DFT results

Task: estimate the AM05 result for A15 V3Ga [Pm-3n] ((001)-plane biaxial strain: +3%) (remark: without LO-TO splitting).
Answer: top optical phonon 273 cm-1

Q: What does HSE06 hybrid DFT give for Cs2Sn2Cl5I [Amm2] (remark: without LO-TO splitting)?
A: The top optical phonon is 259 cm-1.

Q: What does MACE-MPA-0 (machine-learned potential) give for tetragonal AgCuAl4 [P4/mmm] (lattice fixed to that of AgCuGa4) (remark: without LO-TO splitting)?
A: The top optical phonon is 263 cm-1.

Task: estimate the GGA-PBEsol result for tetragonal Ru4PtAl5 [P4/mmm] (lattice fixed to that of Co4PtAl5) (remark: without LO-TO splitting).
Answer: top optical phonon 418 cm-1

Q: What does GGA-PBEsol give for tetragonal Zn2GeSiN4 [I-42m] (under uniaxial strain of -1% in the [001] direction) (remark: without LO-TO splitting)?
A: The top optical phonon is 781 cm-1.

Task: estimate the GGA-PBEsol result for tetragonal Nb2Ag [P4/nmm] (remark: without LO-TO splitting).
Answer: top optical phonon 232 cm-1

Q: What does GGA-PBEsol give for rhombohedral Pb8S3SeTe4 [R-3m] (remark: without LO-TO splitting)?
A: The top optical phonon is 162 cm-1.

Q: What does GGA-PBEsol give for orthorhombic Zr2MgIn [Pmmm] (remark: without LO-TO splitting)?
A: The top optical phonon is 262 cm-1.

Task: estimate the r2SCAN meta-GGA result for Cu2CdSiSe4 [I-42m] (remark: without LO-TO splitting).
Answer: top optical phonon 406 cm-1

Task: estimate the MACE-MPA-0 (machine-learned potential) result for tetragonal Li2TlAsS4 [I-42m] (remark: without LO-TO splitting).
Answer: top optical phonon 353 cm-1

Task: estimate the PET-OMAD-S (machine-learned potential) result for LaPt2Ga [R-3m] (remark: without LO-TO splitting).
Answer: top optical phonon 193 cm-1

Task: estimate the GGA-PBEsol result for NaGaPbO4 [I-4] (remark: without LO-TO splitting).
Answer: top optical phonon 669 cm-1